DFT results

Formula & System & Theory & Remark & Result \\
\hline
reaction Al(N(CH3)2)(dmap)* → Al(dmap)* + N(CH3)2* on Al-terminated Ni2Al3(10-11) & dmap: 1-dimethylamino-2-propoxide & r²SCAN+rVV10//rev-vdW-DF2 & this method puts whole depositions too far uphill & energy change of the surface reaction, each species adsorbed on its own 0.11 eV \\
reaction Sc(MeCp)* → Sc* + (MeCp)* on Sc/Si-terminated ScSi(010) (axes c < a < b) & - & r²SCAN+rVV10//rev-vdW-DF2 & this method puts whole depositions too far uphill & energy change of the surface reaction, each species adsorbed on its own 0.85 eV \\
bond scission in adsorbed CH3CH(CH3)NCCH2 yielding CH3C(CH3)NCCH2* + H* on the Ni/Si termination of NiSi(010) (Miller indices for b < a < c) & - & rev-vdW-DF2 & not checked against measurements & energy change of the surface reaction, each species adsorbed on its own 0.15 eV \\
otherwise Cl-covered Si(001)-2×1 & reaction F* + H* → HF(g) (recombinative desorption) at the two atoms of one dimer (Si-F and Si-H), 2.36 nm² cell & HSE06-D3(BJ)//r²SCAN+rVV10 & not checked against measurements & reaction energy to the separated products 3.03 eV; E_adsorbed products − E_reactants, before desorption 2.61 eV; volatile by-product desorption energy 0.42 eV \\
*Ir(CH2CHCHCH2) → *Ir(CH2CHCHCH) + *H over Ir(100) & - & RPBE//rev-vdW-DF2 & this method puts whole depositions too far uphill & energy change of the surface reaction, each species adsorbed on its own 0.03 eV \\
*CCHCHC(O)CCHCHC → *CCHCHCCCHCHC + *O over Pt(111) & - & rev-vdW-DF2 & not checked against measurements & energy change of the surface reaction, each species adsorbed on its own 0.35 eV \\
dissociation of adsorbed HCHO into adsorbed HCO and H on CH2CHCHCH2-precovered Ru(0001) (2.0 CH2CHCHCH2 per nm²) & supercell area of 1.02 nm² & r²SCAN+rVV10//rev-vdW-DF2 & not checked against measurements; an adsorbed state may be short-lived & energy change of the surface reaction, each species adsorbed on its own -0.33 eV \\
formation of HfBr3* and HBr* from HfBr4* and H* on the silicon-terminated HfSi(210) surface (indexed with b < c < a) & - & r²SCAN+rVV10//rev-vdW-DF2 & this method puts whole depositions too far uphill & energy change of the surface reaction, each species adsorbed on its own 1.48 eV \\
reaction Zr(CH3)CpCl2* + H* → ZrCpCl2* + CH4* on Al-terminated D023-ZrAl3(110) & - & r²SCAN+rVV10//rev-vdW-DF2 & this method puts whole depositions too far uphill & energy change of the surface reaction, each species adsorbed on its own -0.58 eV \\
CHOH(ads) → CH(ads) + OH(ads) on C54-TiSi2(131), Si/Ti-terminated, Miller indices referred to axes a < b < c & - & r²SCAN+rVV10//rev-vdW-DF2 & not checked against measurements & energy change of the surface reaction, each species adsorbed on its own -1.81 eV \\
surface reaction SiH2F2* → SiHF2* + H* over ZrSi2(021), Si-terminated, axes c < a < b & - & RPBE//rev-vdW-DF2 & not checked against measurements & energy change of the surface reaction, each species adsorbed on its own -0.99 eV \\
bare wurtzite ZnO(10-10) & reaction SiH2Cl2 → SiH2Cl* + Cl* (dissociative adsorption), cell area 1.34 nm² & r²SCAN+rVV10 & not checked against measurements; the path is probably at a poor site & E_rxn of the product vs. separated reactants -2.50 eV \\
dissociation of adsorbed SiClF3 into adsorbed SiF3 and Cl on the Co/Si-terminated CoSi2(110) surface & - & r²SCAN+rVV10//rev-vdW-DF2 & not checked against measurements & energy change of the surface reaction, each species adsorbed on its own -0.91 eV \\
Si2H6* splitting into 2 SiH3* on Si-terminated TaSi2(10-12) precovered with 9.2 Cl per nm² & supercell area of 1.53 nm² & RPBE//rev-vdW-DF2 & not checked against measurements; the surface itself rearranges; the layer rearranges into a lower form than its reference; it may split as it lands; the layer rearranges into a higher form than its reference, and a lower one may exist; the layer has a lower arrangement that the search missed; may include a further rebuilding of the surface; the layer is metastable & energy change of the surface reaction, each species adsorbed on its own 3.10 eV \\
amorphous GeSe network & reaction Ge-Ge + NH3 → Ge-NH2 + H-Ge of one molecule with one Ge-Ge bond, for a typical Ge–Ge bond of 2.47 Å, with 2 Se and 2 Ge neighbors on the attacked atom and 2 Se and 2 Ge on the leaving atom, whose other bonds make angles of 91°, 102° and 151° with this bond & r²SCAN on r²SCAN+rVV10 geometries & the same calculation in r2SCAN+rVV10 missed its lab check on reaction energies; a learned potential made the glass & energy of the product minus that of the free molecule plus the empty glass 2.00 eV \\
the reaction MoBr2* → MoBr* + Br* on Mo(110) precovered with 6.2 Br per nm² & 1.12 nm² cell & r²SCAN+rVV10//rev-vdW-DF2 & this method puts whole depositions too far uphill; an adsorbed state may be short-lived & energy change of the surface reaction, each species adsorbed on its own -0.90 eV \\